Calculated properties

BaCd2P2 (space group P-3m1), -3% biaxial strain in the (11-20) plane by DFT (r2SCAN) → average volume per atom 25 Å3/atom
Al3SbAs2 (space group P-3m1, no. 164), P3m1 order with 33% unlike pairs by SevenNet-0 (machine-learned potential) → average volume per atom 20 Å3/atom